{"formula": "Cu3Zn", "sg": "P63/mmc", "xc": "r2SCAN", "resistivity × MFP, worst axis [×10⁻¹⁶ Ω m²]": 9.00}